First-principles data

- Sr5Te3SSe (Cm): optB88-vdW theoretical band-gap energy 1.75 eV
- Ca3Y (Pm-3m): HSE12 theoretical band-gap energy 0.00 eV
- SrPbTi2SnO8 (Cm), on the lattice of SrCaTi2SnO8: SCAN0 theoretical band-gap energy 4.27 eV
- InAl5As3Bi3 (P3m1), in the unit cell of InAl5As3Sb3: HSE06 theoretical band-gap energy 0.39 eV